Calculations on TiGe₃Te₈ (P2) with GGA-PBEsol (remark: doubtful: the cell and its end members may not have kept one structure) yield an energy of mixing from GeTe2 and TiTe2 in the Pbcn structure of 19.91 meV/atom.